DFT results

compound	symmetry	case	method	density of states within about 0.4 eV of the Fermi energy [states/eV per atom]
CaLa2Cu3	P4/mmm, no. 123	Sr substituting for La (Sr_La), 1-in-8 replacement	DFT-PBEsol	0.806
ZrFeRhGa	F-43m, no. 216	neutral Zr-on-Ga antisite defect (Zr_Ga), supercell size: 32 atoms	LAK	0.494
Nb3Se4	P6_3/m, no. 176	Rh substituting for Nb (Rh_Nb), 1-in-12 replacement	DFT (r2SCAN)	0.404
Cu3Ag3Sn2	Pmm2	-	r2SCAN+rVV10	0.251